Simulation summary

Crystal  Symmetry  Method  ε(0)  experimental value
AlF₆LiRb₂  No. 225  r²SCAN  10.0  -
hafnium disulphide  No. 62  r2SCAN+rVV10  25.8  HfS2 (CdI2 type, P-3m1): static permittivity 20.5 (in the basal plane, 298 K, from oscillator fit to reflectance, infrared reflectance)